NdMg$_2$FeO$_6$(010) [Pc]
functional: DFT (r2SCAN)
remark: 4f levels left out
ionisation energy: 6.0 eV

Ag$_2$CdBr$_4$ [Cmmm]
functional: hybrid DFT (HSE06)
theoretical min. direct gap: 2.29 eV

Nb2C [Pnma], (100) surface
functional: DFT (r2SCAN)
E$_{surf}$: 3.3 J m-2

Pr2Mn3CoSi4 [P-4m2]
functional: DFT (r2SCAN)
formation energy: -0.6 eV per atom